formula	symmetry	system	functional	result
ordered Zr0.25Hf0.75Si	Pm	ε_biax = +2.4% in the (001) plane	PET-OMat-S (machine-learned potential)	E_strain 15.42 meV atom⁻¹; average in-plane normal stress (+ tensile, − compressive) 5.872 GPa
Cd6S3Se2Te	Cm	uniaxial [100] strain of +1%, laterally clamped	PET-OMat-S (machine-learned potential)	E_strain 0.625 meV atom⁻¹; stress along the uniaxial loading direction (positive for tension) 0.696 GPa
SrCaNi5Zn5	Cmm2	-3% axial strain in the [100] direction	MACE-MPA-0 (machine-learned potential)	E_strain 4.165 meV atom⁻¹; stress along the uniaxial loading direction (positive for tension) -2.800 GPa
Pb2HfTiO6	I4/m	ε_biax = -2.25% in the (001) plane	DFT (PBE)	E_strain 12.17 meV atom⁻¹; average in-plane normal stress (+ tensile, − compressive) -6.452 GPa
α-MoGe2	-	+2% axial strain in the [001] direction	SevenNet-0 (machine-learned potential)	E_strain 2.916 meV atom⁻¹; stress along the uniaxial loading direction (positive for tension) 2.813 GPa
Mg2SO	P4/mmm	ε_biax = -1% in the (001) plane	DFT (PBEsol)	E_strain 2.062 meV atom⁻¹; average in-plane normal stress (+ tensile, − compressive) -2.324 GPa
In2GaN2As	P3m1	+2% axial strain in the [0001] direction	DFT (PBE)	E_strain 3.170 meV atom⁻¹; stress along the uniaxial loading direction (positive for tension) 2.847 GPa
high-temperature clinoenstatite (MgSiO3)	-	uniaxial [100] strain of +1%, laterally clamped	rigid-ion Morse (force field)	E_strain 0.537 meV atom⁻¹; stress along the uniaxial loading direction (positive for tension) 1.532 GPa
Co4Pd3Ni	Amm2	-3% biaxial strain in the (001) plane, other dimensions held	EAM (force field)	E_strain 29.47 meV atom⁻¹; average in-plane normal stress (+ tensile, − compressive) -13.45 GPa
InS	-	sheet, +1.5% biaxial strain in its plane	DFT (PBE)	E_strain 2.531 meV atom⁻¹; mean in-plane stress (σxx + σyy)/2 (negative in compression) 1.062 N/m
Fe4SbAs	P4mm	-2.4% biaxial strain in the (110) plane	PET-OMat-S (machine-learned potential)	E_strain 10.10 meV atom⁻¹; average in-plane normal stress (+ tensile, − compressive) -4.645 GPa
GeSiC2	P3m1	+2% biaxial strain in the (0001) plane	DFT (PBEsol)	E_strain 14.05 meV atom⁻¹; average in-plane normal stress (+ tensile, − compressive) 9.946 GPa
chalcopyrite ZnSnP2	-	-3% axial strain in the [001] direction	DFT (PBEsol)	E_strain 4.597 meV atom⁻¹; stress along the uniaxial loading direction (positive for tension) -2.100 GPa
In	I-43d	ε_biax = -1% in the (001) plane	DFT-LDA	E_strain 1.391 meV atom⁻¹; average in-plane normal stress (+ tensile, − compressive) -0.641 GPa
TaW	P2/m	-0.5% uniaxial strain along [100]	EAM (force field)	E_strain 0.412 meV atom⁻¹; stress along the uniaxial loading direction (positive for tension) -1.564 GPa
CsSnI2Br perovskite	P4/mmm	+1% axial strain in the [100] direction	PET-OMat-S (machine-learned potential)	E_strain 0.506 meV atom⁻¹; stress along the uniaxial loading direction (positive for tension) 0.345 GPa